Computed values

reaction intermediate along the gas-phase insertion pathway from HfF4 and SiH2 to Hf(SiH2F)F3, singlet, with both the old and the new bonds by PW6B95-D3(BJ)//ωB97X-D3(BJ) (remark: not checked against measurements) => enthalpy relative to the separated reactants at 298 K -123.5 kJ/mol
reactant complex (RC) for Si(CH3)3(OCH3) + Si(OOH)(OSiH3)3 → Si(CH3)3(OOSi(OSiH3)3) + CH3OH (gas phase), singlet; second reactant: a molecular model of a hydroperoxide; surface modeled: silica by PW6B95-D3(BJ)//ωB97X-D3(BJ) (remark: not checked against measurements) => enthalpy relative to the separated reactants at 298 K -47.3 kJ/mol
reactant complex of the gas-phase reaction Hf(CH3O)(MeCp)2(CH3) + SiH3NHSiH3 → Hf(N(SiH3)2)(CH3O)(MeCp)(CH3) + MeCpH, singlet; second reactant: a molecular model of an imide bridge; surface modeled: silicon nitride; MeCpH: 1-methylcyclopentadiene by PBE0-D3(BJ)//ωB97X-D3(BJ) (remark: not checked against measurements) => enthalpy relative to the separated reactants at 298 K -33.5 kJ/mol
post-reactive complex for RhCl3 + AlH(CH3)2 → RhHCl2 + Al(CH3)2Cl (ligand exchange, gas phase), singlet by PBE0-D3(BJ)//ωB97X-D3(BJ) (remark: not checked against measurements; a ground state's spin is unsure) => enthalpy relative to the separated reactants at 298 K -409.2 kJ/mol
the reactant complex of the gas-phase ligand exchange SiH2I2 + Al(C2H5)3 → SiHI2CH2CH3 + AlH(C2H5)2, singlet by r2SCAN-D4//ωB97X-D3(BJ) (remark: not checked against measurements) => enthalpy relative to the separated reactants at 298 K -24.0 kJ/mol
pre-reactive complex in the gas-phase reaction of RuO4 with Si(NH2)(OSiH3)3 to give RuO3(OSi(OSiH3)3)(NH2), singlet; second reactant: a molecular model of an amino group on oxide; surface modeled: silicon oxynitride by PBE0-D3(BJ)//ωB97X-D3(BJ) (remark: not checked against measurements) => enthalpy relative to the separated reactants at 298 K -19.9 kJ/mol
pre-reaction complex of the gas-phase ligand exchange IrF6 + Al(CH3)2Cl → IrClF5 + Al(CH3)2F, quartet by r2SCAN-D4//ωB97X-D3(BJ) (remark: not checked against measurements; strong spin-orbit coupling is left out) => enthalpy relative to the separated reactants at 298 K -137.4 kJ/mol
pre-reaction complex of the gas-phase ligand exchange NbBr5 + Al(CH3)3 → Nb(CH3)Br4 + Al(CH3)2Br, singlet by PBE0-D3(BJ)//ωB97X-D3(BJ) (remark: not checked against measurements) => enthalpy relative to the separated reactants at 298 K -30.5 kJ/mol
reactant complex of the gas-phase protolysis Rh(acac)(cod) + HCOOH → Rh(HCOO)(cod) + Hacac, singlet; Hacac: acetylacetone (enol), acac: acetylacetonate, cod: 1,5-cyclooctadiene by PBE0-D3(BJ)//ωB97X-D3(BJ) (remark: not checked against measurements) => enthalpy relative to the separated reactants at 298 K -41.1 kJ/mol
post-reactive complex for VOCl3 + BH3 → VH(O)Cl2 + BH2Cl (ligand exchange, gas phase), singlet by PW6B95-D3(BJ)//ωB97X-D3(BJ) (remark: not checked against measurements) => enthalpy relative to the separated reactants at 298 K -66.9 kJ/mol
pre-reaction complex of the gas-phase ligand exchange In(CH3)3 + AlH(CH3)2 → InH(CH3)2 + Al(CH3)3, singlet by PW6B95-D3(BJ)//ωB97X-D3(BJ) (remark: not checked against measurements) => enthalpy relative to the separated reactants at 298 K -60.6 kJ/mol
product-complex minimum on the gas-phase potential energy surface for the protolysis Co(CH2CHCH2)(CO)3 + CH3OH → Co(CH3O)(CO)3 + CH3CHCH2, singlet by ωB97M-V//ωB97X-D3(BJ) (remark: not checked against measurements) => enthalpy relative to the separated reactants at 298 K 11.6 kJ/mol
reactant complex of the gas-phase addition MoO2(acac)2 + H2O → MoO(acac)2(OH)2, singlet; acac: acetylacetonate by PBE0-D3(BJ)//ωB97X-D3(BJ) (remark: not checked against measurements) => enthalpy relative to the separated reactants at 298 K -30.5 kJ/mol
product complex of the gas-phase ligand exchange Ir(acac)(CO)2 + SiCl4 → IrCl(CO)2 + SiCl3OC(CH3)(CHC(CH3)(O)), singlet; acac: acetylacetonate by r2SCAN-D4//ωB97X-D3(BJ) (remark: not checked against measurements) => enthalpy relative to the separated reactants at 298 K -6.4 kJ/mol
the reactant complex of the gas-phase ligand exchange Mo(CH2CHCH2)Cp(CO)2 + AlCl3 → MoCpCl(CO)2 + Al(CH2CHCH2)Cl2, singlet by PW6B95-D3(BJ)//ωB97X-D3(BJ) (remark: not checked against measurements) => enthalpy relative to the separated reactants at 298 K -100.3 kJ/mol
the reactant complex of the gas-phase ligand exchange MoO2F2 + Al(CH3)2Cl → MoO2ClF + Al(CH3)2F, singlet by ωB97M-V//ωB97X-D3(BJ) (remark: not checked against measurements) => enthalpy relative to the separated reactants at 298 K -90.3 kJ/mol
reactant complex of the gas-phase ligand exchange ZnCl2 + SiH3N(CH3)2 → Zn(N(CH3)2)Cl + SiH3Cl, singlet by r2SCAN-D4//ωB97X-D3(BJ) (remark: not checked against measurements) => enthalpy relative to the separated reactants at 298 K -92.0 kJ/mol
the reactant complex of the gas-phase reaction Al(CH3CH(CH3)O)(CH3)2 + B(OH)(OSiH3)2 → Al(OB(OSiH3)2)(CH3)2 + CH3CH(CH3)OH, singlet; second reactant: a molecular model of boron's hydroxyl; surface modeled: silica by ωB97M-V//ωB97X-D3(BJ) (remark: not checked against measurements) => enthalpy relative to the separated reactants at 298 K -124.0 kJ/mol
reactant complex of the gas-phase abstraction Ir(acac)(CO)2 + CH3 → Ir(CH3C(O)CHC(CH2)O)(CO)2 + CH4, doublet; acac: acetylacetonate by PBE0-D3(BJ)//ωB97X-D3(BJ) (remark: not checked against measurements) => enthalpy relative to the separated reactants at 298 K -4.5 kJ/mol
TiF4···SiCl2 reactant complex on the gas-phase insertion pathway to Ti(SiCl2F)F3, singlet by PW6B95-D3(BJ)//ωB97X-D3(BJ) (remark: not checked against measurements) => enthalpy relative to the separated reactants at 298 K -40.6 kJ/mol
product complex of the gas-phase ligand exchange Al(CH3CH(CH3)O)(CH3)2 + AlH3 → AlH(CH3CH(CH3)O)(CH3) + AlH2(CH3), singlet by PW6B95-D3(BJ)//ωB97X-D3(BJ) (remark: not checked against measurements) => enthalpy relative to the separated reactants at 298 K -195.7 kJ/mol
an intermediate of the gas-phase ligand exchange AlCl3 + BH3 → AlHCl2 + BH2Cl, singlet, with both the old and the new bonds by ωB97M-V//ωB97X-D3(BJ) (remark: not checked against measurements) => enthalpy relative to the separated reactants at 298 K -76.5 kJ/mol
complex of MoBr4 with atomic hydrogen that precedes the gas-phase abstraction yielding MoBr3 and HBr, quartet by PBE0-D3(BJ)//ωB97X-D3(BJ) (remark: not checked against measurements) => enthalpy relative to the separated reactants at 298 K -36.1 kJ/mol
reactant-side complex (gas-phase protolysis, TiF4 + H2O2 → Ti(OOH)F3 + HF), singlet by ωB97M-V//ωB97X-D3(BJ) (remark: not checked against measurements) => enthalpy relative to the separated reactants at 298 K -45.7 kJ/mol
intermediate minimum on the potential energy surface for the gas-phase ligand exchange ScCl3 + Al(C2H5)3 → Sc(C2H5)Cl2 + Al(C2H5)2Cl, singlet, with both the old and the new bonds by PW6B95-D3(BJ)//ωB97X-D3(BJ) (remark: not checked against measurements) => enthalpy relative to the separated reactants at 298 K -157.2 kJ/mol
reactant complex of the gas-phase ligand exchange MoO2Cl2 + SiH3N(CH3)2 → MoO2(N(CH3)2)Cl + SiH3Cl, singlet by PBE0-D3(BJ)//ωB97X-D3(BJ) (remark: not checked against measurements) => enthalpy relative to the separated reactants at 298 K -57.9 kJ/mol
the reactant complex of the gas-phase reaction Hf(CH3O)(MeCp)2(CH3) + HOSiH2OSiH2OH → Hf(OSiH2OSiH2OH)(CH3O)(MeCp)2 + CH4, singlet; second reactant: a molecular model of a pair of neighbouring silanols; surface modeled: silica by PW6B95-D3(BJ)//ωB97X-D3(BJ) (remark: not checked against measurements) => enthalpy relative to the separated reactants at 298 K -55.4 kJ/mol
pre-reaction complex of the gas-phase ligand exchange SiH2Cl2 + AlI3 → SiH2ClI + AlClI2, singlet by PBE0-D3(BJ)//ωB97X-D3(BJ) (remark: not checked against measurements) => enthalpy relative to the separated reactants at 298 K -38.0 kJ/mol
the product complex of the gas-phase ligand exchange TiI4 + Al(C2H5)3 → Ti(C2H5)I3 + Al(C2H5)2I, singlet by PBE0-D3(BJ)//ωB97X-D3(BJ) (remark: not checked against measurements) => enthalpy relative to the separated reactants at 298 K -90.4 kJ/mol
pre-reaction complex of the gas-phase ligand exchange ReF6 + Al(CH3)3 → Re(CH3)F5 + Al(CH3)2F, doublet by PBE0-D3(BJ)//ωB97X-D3(BJ) (remark: not checked against measurements; strong spin-orbit coupling is left out) => enthalpy relative to the separated reactants at 298 K -21.6 kJ/mol
product-side complex on the gas-phase pathway from Al(CH3)3 + SiCl(OSiH3)3 to Al(CH3)2Cl + Si(CH3)(OSiH3)3, singlet; second reactant: a molecular model of a chloride; surface modeled: silica by PW6B95-D3(BJ)//ωB97X-D3(BJ) (remark: not checked against measurements) => enthalpy relative to the separated reactants at 298 K -167.1 kJ/mol
reactant complex of the gas-phase oxidative addition Ir(EtCp) + CH3CH2I → Ir(C2H5)(EtCp)I, triplet by ωB97M-V//ωB97X-D3(BJ) (remark: not checked against measurements; strong spin-orbit coupling is left out) => enthalpy relative to the separated reactants at 298 K -142.3 kJ/mol